Computed values

Formula  Symmetry  Case  Functional  Remark  Result
InTe  Fm3̄m  Zr substituting for In (ZrIn), 1/16 substitution  PET-OMAD-S (machine-learned potential)  -  substitutional energy -0.95 eV
Ni2AuZn  P4/mmm  -  HISS  doubtful: the cell isn't fully relaxed  net magnetic moment μ 0.49 Bohr magnetons per atom
HfWN  P3m1  (112̄0) slab, 4.7 Å thick film  r2SCAN meta-GGA  -  D(E) averaged from about 0.2 eV below to about 0.2 eV above E_F 0.475 states/eV per atom
MgCd3S4  P-4m2  Al substituting for Mg, 1 in 4  mBEEF  -  theoretical largest gap near E_F 2.148 eV; theoretical electronic gap between occupied and empty levels 0.000 eV